1. rhombohedral CsBrCl2 (R-3m): DFT-r2SCAN lowest optical phonon at the zone centre (negative if imaginary) 59.82 cm⁻¹
2. trigonal B4P3Sb (P3m1): GFN1-xTB (tight binding) lowest optical phonon at the zone centre (negative if imaginary) 88.86 cm⁻¹
3. tetragonal Pt2NbCd (P4/mmm): DFT (LDA) lowest optical phonon at the zone centre (negative if imaginary) 88.89 cm⁻¹
4. CuInSiSe4 (I-4): DFT-r2SCAN lowest optical phonon at the zone centre (negative if imaginary) 62.77 cm⁻¹, mean lattice thermal conductivity at 300 K 4.946 W/(m K), lattice thermal conductivity across the c axis at 300 K 4.375 W/(m K), lattice thermal conductivity along the c axis at 300 K 6.086 W/(m K), mean lattice thermal conductivity at 300 K with a single isotope of each element 4.995 W/(m K)
5. cubic IrPS (P213), uniaxial [001] strain of +2.4%: DFT-HSE06 lowest optical phonon at the zone centre (negative if imaginary) 139.5 cm⁻¹
6. tetragonal ordered Ta0.5Nb0.5W3 (P4/mmm): HISS lowest optical phonon at the zone centre (negative if imaginary) 130.8 cm⁻¹
7. cubic SnAg7 (Fm-3m), ε_biax = +1.5% in the (111) plane, all other strains zero: DFT-r2SCAN lowest optical phonon at the zone centre (negative if imaginary) 57.01 cm⁻¹
8. tetragonal AuNi2CuN (P4/mmm): DFT-HSE06 lowest optical phonon at the zone centre (negative if imaginary) 127.5 cm⁻¹
9. tetragonal Al2RhNi (P4/mmm): DFT-PBEsol lowest optical phonon at the zone centre (negative if imaginary) 126.5 cm⁻¹
10. trigonal ordered Cs0.5Rb0.5ZnP (P-3m1): DFT-PBEsol lowest optical phonon at the zone centre (negative if imaginary) 47.27 cm⁻¹
11. monoclinic SnAg2MgSSe3 (Cm): PET-OMat-S (machine-learned potential) lowest optical phonon at the zone centre (negative if imaginary) 32.51 cm⁻¹
12. tetragonal GaCuMg4 (I422), ε_biax = +3% in the (100) plane, all other strains zero: DFT-PBEsol lowest optical phonon at the zone centre (negative if imaginary) 102.1 cm⁻¹
13. SrCaAl2Si2O8F2 (C2), -1.5% biaxial strain in the (010) plane: DFT-PBEsol lowest optical phonon at the zone centre (negative if imaginary) 66.80 cm⁻¹, mean electronic relative permittivity 2.993, long-wavelength refractive index (mean over directions) 1.730
14. tetragonal GaYOSe2 (P4/nmm), constrained to the YInOSe2 lattice: MACE-MPA-0 (machine-learned potential) lowest optical phonon at the zone centre (negative if imaginary) -103.6 cm⁻¹
15. orthorhombic Sn2CuAu2Ni (Immm), uniaxial [001] strain of +0.75%: DFT-HSE06 lowest optical phonon at the zone centre (negative if imaginary) 46.36 cm⁻¹
16. monoclinic N2S3O (Cc), at 4 GPa: r²SCAN+D3(BJ) lowest optical phonon at the zone centre (negative if imaginary) 82.18 cm⁻¹